Formula  Symmetry  Theory  Remark  Mixing energy relative to KO₃Br and KO₃I in the R3m structure [meV atom⁻¹]
ordered KO₃I₀.₅Br₀.₅  No. 160  SCAN  doubtful: the cell and its end members may not have kept one structure  12.55